Calculated properties

compound  case  method  remark  common logarithm of the rate constant of the back reaction in s⁻¹ per site, at 300 °C and unit coverages
cleavage of adsorbed RuO(chd) into surface-bound RuO and chd fragments on Ru(0001)  chd: 1,3-cyclohexadiene  harmonic transition-state theory on RPBE//rev-vdW-DF2  the barrier may be too low, as DFT didn't follow the whole path  3.6
Rh(CH₂CHCH₂)₃* + H* → Rh(CH₂CHCH₂)₂* + CH₃CHCH₂* step on the (100) surface of Rh  -  harmonic transition-state theory on r²SCAN+rVV10//rev-vdW-DF2  the same calculation in rev-vdW-DF2 missed its lab check on barriers; the saddle is only one stage's, and another may be higher; the barrier may be far too high, as the path may not begin at the reactant's lowest pose; the path may not begin at the reactant's pose; DFT didn't follow the whole path; the saddle is mainly another motion than the bond's breaking  -0.2